HSE06 hybrid DFT predicts that Sr_Si in zinc-blende GeSi (F-43m, cubic) (ordered model, neutral, Sr relaxed off the site, like an interstitial beside a vacancy) (remark: rough, as its electronic state depends on the k-points; rough, as an atom is too loosely held to be harmonic) has a Sr self-force constant along the softest principal axis of 3.5 eV/Å², an on-site IFC of Sr (intermediate axis) of 6.0 eV/Å² and an on-site force constant of Sr along the stiffest direction of 9.9 eV/Å².